Simulation summary

Formula, Symmetry, Method, Modulus of elasticity in shear [GPa], Elastic modulus (E) [GPa], Poisson's coefficient ν, ρ [g cm⁻³], Bulk modulus −V(∂P/∂V) [GPa], Elastic anisotropy index Aᵁ
Mg4RuIrSn2, P-6m2, DFT (r2SCAN), 41.0, 108, 0.31, 6.77, 92.0, 0.38
Ca2Os2O7, C2, DFT (r2SCAN), 87.7, 224, 0.28, 7.03, 165, 0.23